formula	symmetry	case	functional	average outward displacement of the defect's nearest neighbors [Å]	greatest distance moved by any host atom [Å]
HPd$_3$Tl	No. 221	neutral vacant H site, 40-atom cell	DFT (r2SCAN)	-0.009	0.022
La2Sc2Ge2N	I4/mmm	neutral La-on-Sc antisite, 35-atom cell	DFT (r2SCAN)	0.195	0.196
Ti3VWC5	R3m	neutral V vacancy, 40-atom cell	DFT (r2SCAN)	0.039	0.084
AgCu3In	P-1	neutral Cu vacancy (site 3 of 4), 30-atom cell	DFT-PBEsol	-0.020	0.089
GeIn$_2$SnTe$_4$	No. 10	neutral vacant Ge site, 32-atom cell	DFT (r2SCAN)	0.105	0.156
Al$_3$C$_3$Hf$_4$Ta$_2$	No. 15	neutral vacant Al site (site 1 of 2), 24-atom cell	DFT (r2SCAN)	-0.065	0.209
C$_3$Nb$_2$TaW	No. 160	neutral W-on-Ta antisite, 28-atom cell	DFT (r2SCAN)	-0.015	0.028
Hf$_3$MgN$_4$	No. 221	neutral vacant N site (next to 6 Hf), 32-atom cell	DFT (r2SCAN)	0.042	0.042